compound, symmetry, case, functional, remark, result
Ni6Pd3Fe2Mn, Pmm2, +1.6% biaxial strain in the (001) plane, DFT (PBEsol), -, electronic DOS in a window of about ±0.4 eV centered on the Fermi energy 0.815 states/eV per atom; degree of spin polarisation around E_F -42.88 %; largest single-site spin moment (m_max) 3.455 μB; strain energy E_s 4.708 meV atom⁻¹; mean in-plane normal stress in the tension-positive convention 3.836 GPa
CoNi4Cu5, P-6m2, -0.75% biaxial strain in the (0001) plane, DFT (r2SCAN), doubtful, electronic DOS in a window of about ±0.2 eV centered on the Fermi energy 1.055 states/eV per atom
WSe2 (tungsten(IV) selenide), -, free-standing 2D crystal, DFT (r2SCAN), doubtful: it includes the strain energy of another functional's geometry, heat of formation -0.50 eV/atom
WNbC2, P4/mmm, on the lattice of TaNbC2, DFT (r2SCAN), -, compression modulus 296 GPa